Computed values

## Nb3Mo13 in Pm-3m, neutral Mo vacancy (site 4 of 4), 32-atom cell
DFT-LDA results
remark: doubtful
mean density of states in a window of roughly ±0.4 eV centred on EF: 0.646 states/eV per atom

## BaY2S3 in P-3m1, No. 164
r2SCAN+D3(BJ) results
mean density of states in a window of roughly ±0.4 eV centred on EF: 0.380 states/eV per atom